Simulation summary

- glassy LaAlO3, reaction Al-O + HCl → Al-Cl + H-O of one molecule with one Al-O bond, at one 1.79 Å bond picked as typical, with the attacked Al bonded to 4 O, and the leaving O to 2 Al and 1 La at angles of 93° and 126° to the bond: r2SCAN+rVV10 (remark: this method missed its lab check on reaction energies; a learned potential made the glass; other bonds change too; the search is unsure in glasses with a metal; the molecule falls apart with no barrier; the attacked bond doesn't fully break) free energy of reaction (each gas at 1 bar, 25 °C) 1.41 eV, free energy of reaction (each gas at 1 bar, 400 °C) 2.02 eV, free energy of reaction (each gas at 1 bar, 900 °C) 2.80 eV
- amorphous H12Si108 (a-Si:H, 10 at.% H), reaction Si-H + HBr → Si-Br + H2 of one molecule with one Si-H bond, at one 1.5 Å bond picked as typical, with the attacked Si bonded to H at 1.50, Si at 2.33, Si at 2.35 and Si at 2.48 Å, and the leaving H to 1 Si: r2SCAN+rVV10 (remark: this method missed its lab check on reaction energies; a learned potential made the glass; some cells of the glass have a lower form) free energy of reaction (each gas at 1 bar, with the by-product removed to the gas, 25 °C) -0.26 eV, free energy of reaction (each gas at 1 bar, with the by-product removed to the gas, 400 °C) -0.15 eV, free energy of reaction (each gas at 1 bar, with the by-product removed to the gas, 900 °C) -0.04 eV
- glassy TeO2, reaction Te-O + NH3 → Te-NH2 + H-O of one molecule with one Te-O bond, at one 2.12 Å bond picked for a low product, with the attacked Te bonded to 4 O, and the leaving O to 2 Te at an angle of 141° to the bond: r2SCAN+rVV10 (remark: this method missed its lab check on reaction energies; a learned potential made the glass; other bonds change too) free energy of reaction (each gas at 1 bar, 25 °C) 0.48 eV, free energy of reaction (each gas at 1 bar, 400 °C) 1.13 eV, free energy of reaction (each gas at 1 bar, 900 °C) 1.96 eV
- ordinary-density a-SiO2 constructed with a bond-switching algorithm, reaction Si-O + HBr → Si-Br + H-O of one molecule with one Si-O bond, at one 1.63 Å bond picked for a low product, with the attacked Si bonded to 4 O, and the leaving O to 2 Si at an angle of 133° to the bond: r2SCAN+rVV10 (remark: this method missed its lab check on reaction energies; the glass is a bond-switching model) free energy of reaction (each gas at 1 bar, 25 °C) 0.45 eV, free energy of reaction (each gas at 1 bar, 400 °C) 1.00 eV, free energy of reaction (each gas at 1 bar, 900 °C) 1.69 eV